BaGa<sub>2</sub>SiSe<sub>6</sub> (P1, No. 1) by r²SCAN+rVV10 => electron DOS effective mass 0.71 m_e, N<sub>C</sub> (300 K) 1.5e+19 per cm³, ΔE to next CB 0.32 eV, hole mass 1.3 m_e, density of states effective mass of holes 3.2 m_e, effective density of states in the valence band at room temperature 1.4e+20 per cm³
KNi(N<sub>2</sub>HS<sub>2</sub>)(CN)<sub>2</sub> (P2<sub>1</sub>/c, No. 14) by r²SCAN+rVV10 => electron DOS effective mass 6.8 m_e, N<sub>C</sub> (300 K) 4.4e+20 per cm³, ΔE to next CB 0.00 eV, hole mass 3.4 m_e, density of states effective mass of holes 4.9 m_e, effective density of states in the valence band at room temperature 2.7e+20 per cm³